Calculated properties

We ran r²SCAN, under hydrostatic pressure on orthorhombic MgS₄Ta₂ (Pnnm, #58) and found that its B (hydrostatic compression) is 97 GPa.
We ran r²SCAN+rVV10, under hydrostatic pressure on triclinic Br₁₀Li₃Tl₃ (P-1, #2) and found that its B (hydrostatic compression) is 19 GPa.
When orthorhombic CsS₃Ta (Cmc2₁, #36) is calculated with r²SCAN+rVV10, under hydrostatic pressure, the B (hydrostatic compression) is 18 GPa.
We ran r²SCAN+rVV10, under hydrostatic pressure on demicheleite-(I) (bismuth sulfoiodide) and found that its B (hydrostatic compression) is 21 GPa.
We ran r²SCAN, under hydrostatic pressure on orthorhombic BiBrLa₄O₄ (Cmmm, #65) and found that its B (hydrostatic compression) is 64 GPa.
We ran r²SCAN+rVV10, under hydrostatic pressure on monoclinic NaBe(CO₃)(OH) (P2₁, #4) and found that its B (hydrostatic compression) is 54 GPa.
When Ag2Pb3Se4 (R-3m) is calculated with r²SCAN+rVV10, under hydrostatic pressure, the B (hydrostatic compression) is 59 GPa.
When monoclinic C₂F₃Sb (Pm, #6) is calculated with r²SCAN+rVV10, under hydrostatic pressure, the B (hydrostatic compression) is 27 GPa.
We ran r²SCAN+rVV10, under hydrostatic pressure on monoclinic antimony trioxide (P2₁, #4) and found that its B (hydrostatic compression) is 22 GPa.